{"compound": "La4Pd2Ag5", "space_group": "P2/m", "system": "(001) face, 8.9-Å-thick slab", "method": "vdW-DF-cx", "calculated energy gap [eV]": 0.0}
{"compound": "Pd2CuAl", "space_group": "I4/mmm", "system": "(100) face, 12.0-Å-thick slab", "method": "WC", "calculated energy gap [eV]": 0.0}
{"compound": "MoNi8", "space_group": "I4/mmm", "method": "HISS", "calculated energy gap [eV]": 0.0}
{"compound": "CaTi2N3", "space_group": "Immm", "system": "(010) face, 6.2-Å-thick slab", "method": "GGA-PBEsol", "calculated energy gap [eV]": 0.0}